[rev-vdW-DF2//r2SCAN+rVV10] rearranged hydroxylated (OH-terminated) hexagonal La2O3(0001) surface at an adsorbed HF coverage of 1.7 nm⁻², cell area 1.20 nm² (remark: a rebuilt layer, which a real surface needn't reach): vacuum potential energy step change from the unmodified surface, relative to the deep-slab potential = 0.28 eV
[LAK on r2SCAN geometries] a-InGaZnO4, O atom (bonded to 1 In and 2 Ga; 2.71 Å from the defect) at interstitial H (charge -1; as H on metal; nearest metals In at 2.1 Å, In at 2.1 Å, Zn at 2.7 Å, Ga at 2.7 Å and In at 2.7 Å) (remark: such values missed their lab check; a learned potential made the glass; usually not the lowest form at this charge): ¹⁷O quadrupole coupling constant (C_Q) = 4.68 MHz
[HSE06 + transition-state theory with a kT/h prefactor] oxygen vacancy near the a-HfO2/a-InGa3Zn2O8 interface, 0.7 Å into the amorphous InGa3Zn2O8 from interface 2, total charge +2, reaction: H in the O vacancy + H on a nearby anion → the vacancy + H2 (remark: one path at one site in one model; the reactants have a lower arrangement; the start differs between HSE06 and r2SCAN; not checked against measurements): lg(kf/s⁻¹), ZPE-corrected, at 125 °C = 4.5, lg(kf/s⁻¹), ZPE-corrected, at 400 °C = 8.2
[r2SCAN+rVV10] a-SiO2 (4.1 OH/nm²), inhibitor layer of CF3C2H4SH (bound by CF3C2H4SH + OH* → C3H4SF3* + H2O), surface cell area 1.45 nm², 0.7 molecules nm⁻² (remark: one patch of a glass that a learned potential made; the slab has a lower form; this layer may not form): average S-Si bond length to the surface = 2.10 angstrom, mean Bader charge of the largest adsorbed fragment of a molecule = -0.71 e, supercell dipole moment change from the uninhibited surface, positive when the positive end points to the vacuum = -0.13 e Å
[r2SCAN+rVV10] O3 adsorbate on the (110) face of fluorinated rutile TiO2, 5.2 terminal F/nm² and 5.2 bridging F/nm², molecular adsorption, coverage 0.87 nm⁻² (remark: the surface is metastable, as it has a lower form): smallest interatomic distance between non-bonded adsorbate O and surface F atoms = 2.79 angstrom, largest change in O–O bond distance upon adsorption = 0.001 angstrom
[rev-vdW-DF2//r2SCAN+rVV10] clean Ge(001)-2×1, reaction SiH2Cl2(g) → SiHCl2* + H* (dissociative adsorption; SiHCl2 goes to the P atom and H to the Ge atom) at the two atoms of one dimer (bare Ge and bare P), 2.56 nm² cell (remark: not checked against measurements): E_ads before reaction (negative = bound) = -0.44 eV, reaction energy ΔE, separated reactants → product = -1.30 eV
[ωB97M-V/C-PCM//B3LYP-D4] aqueous cleavage of the Si-O bond of SiF2-O in the ring SiF2O(SiH2O)2 (a cluster model of strained SiO2) by F⁻, associative attack at 1 molar etchant, with 3 more water molecules included explicitly (remark: this method missed its lab check; in ωB97M-V/SMD it lies below a neighboring minimum, so is no barrier from that side): Gibbs energy of activation Δ‡G for TS1 measured from the isolated reactants (formation of the Si-F bond, 25 °C) = 12.8 kJ/mol
[HSE] alpha-GaN, boron-for-gallium substitution (B(Ga)), most stable geometry for each charge state (remark: a charge isn't stable at this strain; not checked against measurements): CTL (+1/0) referenced to the valence band edge, cell volume changed hydrostatically by -1.5% = -0.104 eV, (+1/0) charge transition level above the VBM at -2% biaxial strain in the (001) plane = -0.087 eV, (+1/0) charge transition level above the VBM at +2% biaxial strain in the (001) plane = -0.034 eV, CTL (+1/0) referenced to the valence band edge at -1% strain, uniaxial loading along [100] = -0.028 eV
[rev-vdW-DF2] reaction Ti(CH3CH(CH3)O)4* + H* → Ti(CH3CH(CH3)O)3* + CH3CH(CH3)OH* on Si-terminated C49-TiSi2(021) (axes a < c < b) (remark: this method missed its lab check; the saddle is only one stage's, and another may be higher; a lower path, on which other bonds change too, may exist; DFT didn't follow the whole path): barrier height from the separately adsorbed reactants = 2.07 eV
[detailed balance with unit sticking on rev-vdW-DF2] Ru(acac)3 adsorbed on Al-terminated RuAl(100), acac: acetylacetonate (remark: this method missed its lab check on binding energies): log10 of the desorption rate constant in s⁻¹ at 200 °C = -15.2, log10 of the desorption rate constant in s⁻¹ at 300 °C = -8.7, log10 of the desorption rate constant in s⁻¹ at 400 °C = -4.2
[scalar-relativistic r2SCAN] Ne + Sn system (two neutral atoms in free space), lowest-lying state found, central collision (b = 0), energy in the centre-of-mass frame (remark: not checked against measurements): minimum interatomic separation R_min in a collision at 1000 eV = 0.4979 angstrom, minimum interatomic separation R_min in a collision at 3000 eV = 0.3283 angstrom
[r2SCAN-D4//ωB97X-D3(BJ)] the gas-phase reaction Hf(CH3CH(CH3)O)4 + SiH3OH → Hf(CH3CH(CH3)O)3(OSiH3) + CH3CH(CH3)OH, second reactant: a molecular model of a lone silanol, in its smallest model; surface modeled: silica (remark: not checked against measurements): enthalpy of reaction at 298 K = -23.5 kJ/mol
[ωB97M-V//ωB97X-D3(BJ)] electron attachment to an isolated MgF(OH) molecule with dissociation into neutral MgF and the OH⁻ anion (remark: not checked against measurements): minimum energy thermochemically required for the reaction at 0 K = 2.95 eV
[scalar-relativistic r2SCAN] Cs + Hg system (two neutral atoms in free space), lowest-energy spin-unrestricted solution found: expectation value of S² at a separation of 1.5 Å = 0.76, expectation value of S² at a separation of 1.6 Å = 0.76, expectation value of S² at a separation of 1.8 Å = 0.76, expectation value of S² at a separation of 2 Å = 0.76, expectation value of S² at a separation of 2.2 Å = 0.76, expectation value of S² at a separation of 2.4 Å = 0.76
[RPBE-D3//r2SCAN+rVV10] β-Si3N4(0001) with 6.0 Cl and 6.0 NH per nm² and adsorbed AlCl3, molecular adsorption, coverage 0.67 nm⁻² (remark: not checked against measurements): E_ads (vs. ½ Al2Cl6) = 0.19 eV
[transition-state theory on rev-vdW-DF2//r2SCAN+rVV10] 4H-SiC(0001), with one H on each top Si atom, reaction Si-H* + HfCl4 → Si-HfCl3* + HCl (ligand exchange on a hydrogen-ended surface), surface supercell of 0.98 nm² (remark: not checked against measurements; on the hexagonally stacked one of this polytype's two terraces): log rate (base 10, s⁻¹ per free site) with the gas at 1 Torr as the initial state, at 100 °C = -31.9, log rate (base 10, s⁻¹ per free site) with the gas at 1 Torr as the initial state, at 200 °C = -24.9, log rate (base 10, s⁻¹ per free site) with the gas at 1 Torr as the initial state, at 300 °C = -20.3, log rate (base 10, s⁻¹ per free site) with the gas at 1 Torr as the initial state, at 400 °C = -17.1, log10 k (s⁻¹) for barrier crossing from the adsorbed state, 100 °C = -23.9, log10 k (s⁻¹) for barrier crossing from the adsorbed state, 200 °C = -16.2